Simulation summary

crystal; system; functional; remark; shortest non-bonded adsorbate N to surface Ga distance [Å]; largest Δr(F–N) upon adsorption [Å]
amorphous InGaZnO₄ bearing 6.9 OH per nm², with adsorbed NF₃; 0.86 intact molecules per nm²; r2SCAN+rVV10; "one small patch, and a learned potential made the glass; the surface is metastable, as it has a lower form; at best metastable, as a reacted form is lower in r2SCAN+rVV10"; 2.85; -0.021